V2NbO6 (P-3m1) was studied in PBE, where its V/N equals 9.6 A^3/atom.

Al2InGa3As6 (P31m) (-0.8% biaxial strain in the (0001) plane) was studied in GFN1-xTB (tight binding), where its V/N equals 23.0 A^3/atom.